| Compound | Space group | Method | Calculated band gap [eV] | measured |
|---|---|---|---|---|
| SrPt2Sb2 | P2_1/m, no. 11 | DFT (r2SCAN) | 0.00 | SrPt2Sb2 (phase not stated): band gap = 0 eV (a metal, no gap) |